When an O atom (bonded to 2 In and 1 Zn at 1.91 to 2.08 Å) in InGaZnO₄ in the amorphous phase (melt-quench model no. 3, without defects) is calculated with r2SCAN with semicore states (remark: such values missed their lab check; a learned potential made the glass), the C_Q (e²qQ/h) of ¹⁷O is 5.88 MHz.